Computed values

With r²SCAN+rVV10, we obtain for Bi2Ni2CoS2 (space group I2_12_12_1) a mean atomic volume of 17.9 Å³/atom. Calculations on Ti2NbPt6 (space group Immm) with DFT (r2SCAN) yield a calculated density of 16.25 g/cm³, a decomposition energy ΔE_d (compound minus competing phases) of 36 meV atom⁻¹, an E_coh of 6.40 eV atom⁻¹ and a D(E_F) of 0.60 per eV per atom.